{"compound": "C₅H₆N₂O₄", "space_group": "P1̄", "method": "r²SCAN+rVV10", "stiffness matrix element C45 [GPa]": 1.5, "stiffness matrix element C46 [GPa]": 1.5, "stiffness matrix element C56 [GPa]": -2.9}